Computed values

Compound & Space group & Case & Method & Remark & ΔE$_{sub}$ [eV] \\
\hline
MnP$_4$ & Cc & Ru substitutional on Mn (site 2 of 2), 1/8 substitution & DFT-PBEsol & - & 0.3 \\
In$_2$AlP$_3$ & C222$_1$ & Sn substitutional on In (site 1 of 2), 1/8 substitution & DFT-PBEsol & doubtful & 1.0 \\
SrCu$_2$O$_3$ & Cmmm & Se substitutional on O (6-fold site), 1/18 substitution & vdW-DF & doubtful: it includes the strain energy of another functional's geometry & 3.8 \\
Li2CaHfF8 & I-4 & Pb substituting for Li (site 2 of 2), 1 in 4 & DFT (LDA) & doubtful: it includes the strain energy of another functional's geometry & 6.0 \\